PBE predicts that a (111) film of ZnAg3 (about 9 Å thick, with Pt for the outermost Ag) has a theoretical band-gap energy of 0.0 eV.

r2SCAN predicts that the (11-20) surface of hexagonal delafossite CuScO2 (8.0 Å film) has a theoretical band-gap energy of 2.5 eV. Experimentally, bulk CuScO2 (phase not stated) has a band gap of 3.5 eV.